Simulation summary

Q: What does PBE give for InGaZnO4 [R3m] (+1.6% biaxial strain in the (0001) plane, other dimensions held)?
A: The strain energy is 6.547 meV/atom and the ⟨σ∥⟩ (tension positive) is 5.196 GPa.